Calculated properties

r2SCAN meta-GGA gives La3Bi6SbAs2 in C2/m a shortest distance from As to its first shell of neighbours of 3.169 Å and a longest distance from As to its first shell of neighbours of 3.622 Å.
r2SCAN meta-GGA gives KAsF4 in C2 (+1.5% biaxial strain in the (001) plane, other dimensions held) (remark: doubtful: two programs disagree under PBEsol) a shortest distance from As to its first shell of neighbours of 1.762 Å.
r2SCAN meta-GGA gives ordered Rb0.5K1.5ZnAsH in #6 a shortest distance from As to its first shell of neighbours of 2.411 Å and a longest distance from As to its first shell of neighbours of 2.412 Å.
r2SCAN meta-GGA gives B4N2AsP in #6 a shortest distance from As to its first shell of neighbours of 1.945 Å and a longest distance from As to its first shell of neighbours of 2.029 Å.